Calculated properties

DFT-HSE06 predicts that a pair made of a substitutional nitrogen impurity and a substitutional nitrogen impurity in cubic diamond (C) (most stable geometry for each charge state) has a minimum eigenvalue of the elastic dipole tensor P(q = +1), electron chemical potential at the VBM (positive for a defect that expands the host) of -5.8 eV, a second-largest principal value of the elastic dipole tensor Pij at q = +1 with the Fermi level at the valence band edge (positive sign for expansion) of -5.8 eV and a most positive principal value of the elastic dipole tensor for charge state +1, Fermi level pinned at the VBM (positive for an expansive defect) of 19.1 eV.